Simulation summary

## B- and P-doped silica glass with B:P:Si = 3:2:14 (simulated as Si28B6P4O75), reaction P=O + HCl → P(Cl)-OH of one molecule with one P=O bond, at one 1.45 Å bond picked for a low transition state and for a low product, with the attacked P bonded to 4 O, and the double bond's O to 1 P, in the product
r2SCAN+rVV10 results
remark: the glass is a bond-switching model
Bader atomic charge Q of the attacked phosphorus centre: 3.60 e
AIM charge on the O of the double bond: -1.36 e
net atomic charge of the molecule's Cl from Bader analysis: -0.59 e
Bader effective charge of the H atom that undergoes transfer: 0.64 e